{"formula": "Co8LiZn3Ge4", "sg": "I4/mmm", "xc": "r²SCAN", "electronic density of states near the Fermi level (within about 0.4 eV) [states/eV per atom]": 0.479, "ΔH_mix relative to Co2ZnGe (P4/mmm) and Co2LiGe (P4/mmm) [meV atom⁻¹]": -31.52}
{"formula": "SiP2", "case": "Se dopant on a P site (SeP) (site 2 of 4) in a sheet, 1 in 32", "xc": "r2SCAN+D3(BJ)", "remark": "doubtful", "electron work function [eV]": 4.24}
{"formula": "tetragonal CsKS", "sg": "No. 129", "case": "neutral Cs-site vacancy (VCs), 24-atom cell", "xc": "r²SCAN", "average outward displacement of the defect's nearest neighbors [angstrom]": -0.054, "largest displacement magnitude among host-lattice atoms [angstrom]": 0.194}
{"formula": "t-Na3SbS4 (001)", "case": "10.8 Å film", "xc": "LDA", "remark": "doubtful: it includes the strain energy of another functional's geometry", "surface energy [J/m2]": 0.42}
{"formula": "rhombohedral Ca3RuO6", "sg": "No. 148", "case": "S dopant on an O site (SO) (site 2 of 2), 1 in 24", "xc": "r2SCAN+rVV10", "calculated largest energy gap near the Fermi level [eV]": 0.290, "calculated HOMO-LUMO energy gap ΔEHL [eV]": 0.000}
{"formula": "tetragonal Fe8Zn (100)", "sg": "No. 139", "case": "8.4 Å film", "xc": "r2SCAN+rVV10", "remark": "doubtful: it includes the strain energy of another functional's geometry", "surface energy [J/m2]": 2.81}
{"formula": "tetragonal Ca2FeO3Br", "sg": "No. 129", "case": "nanosheet, 1 layer", "xc": "r2SCAN+D3(BJ)", "remark": "not the ground state", "mean nearest-neighbor separation [angstrom]": 2.188, "geometric thickness (center to center of the outermost atoms) [angstrom]": 12.02, "a-axis length [angstrom]": 3.820}
{"formula": "tetragonal Ba2Ag2SeTeF2", "sg": "No. 99", "case": "neutral Ag-on-Se antisite (AgSe), 32-atom cell", "xc": "r²SCAN", "average outward displacement of the defect's nearest neighbors [angstrom]": 0.031, "largest displacement magnitude among host-lattice atoms [angstrom]": 0.067}
{"formula": "tetragonal MgBeSi2As4", "sg": "No. 82", "case": "neutral Si-site vacancy (VSi) (site 2 of 2), 64-atom cell, from the pure elements", "xc": "r2SCAN+D4", "energy of formation [eV]": 4.06}
{"formula": "rhombohedral Ta6Nb6Pd3Pt", "sg": "No. 146", "xc": "GGA-PBEsol", "volume per atom [A^3/atom]": 16.9}
{"formula": "In4GeS3", "sg": "I4/mmm", "case": "neutral In vacancy (next to 2 Ge and 4 S), 32-atom cell, from the pure elements", "xc": "LDA", "remark": "doubtful: it includes the strain energy of another functional's geometry", "energy of formation [eV]": 1.33}
{"formula": "Sr5SSe4", "sg": "I4/mmm", "case": "(100) surface, 6.5 Å film", "xc": "HISS", "CBM depth below vacuum [eV]": 2.27}